Within r2SCAN+rVV10, an O vacancy near the SiO2/polar-Al0.25Ga0.75N interfaces (3.0 Å into the amorphous SiO2 from interface 1, the metal face, (0001), of Al0.25Ga0.75N against SiO2, total charge 0, reaction: Si-Si + H2O → Si-OH + H-Si) (remark: one path at one site in one model; may include a change elsewhere in the stack; not checked against measurements) is found to have an energy of the initial state with respect to the neutral site plus free H2O of -1.68 eV, a TS energy referenced to the separated reactants, neutral site and gas-phase H2O of 1.71 eV and an energy of the reaction-path end point relative to the neutral site and H2O at infinite separation of -1.06 eV.
Within DFT-r2SCAN, a normal Ge–Ge bond in the vicinity of the Ge(001)-GeO2 interface (model no. 2) (0.0 Å into the Ge from interface 1, total charge 0, reaction: Ge-Ge + H2O → Ge-OH + H-Ge) (remark: one path at one site in one model; the bonds that change differ from those named; not checked against measurements) is found to have an energy of the initial state with respect to the neutral site plus free H2O of -0.23 eV, a TS energy referenced to the separated reactants, neutral site and gas-phase H2O of 1.51 eV and an energy of the reaction-path end point relative to the neutral site and H2O at infinite separation of 0.51 eV.
Within HISS, an O vacancy near the interface of SiO2 on Si0.75Ge0.25(001) strained to Si (0.9 Å into the Si0.75Ge0.25 from interface 1, total charge 0, reaction: Si-Si + H2O → Si-OH + H-Si) (remark: one path at one site in one model; the bonds that change differ from those named; the reactants have a lower arrangement; not checked against measurements) is found to have an energy of the initial state with respect to the neutral site plus free H2O of 0.09 eV.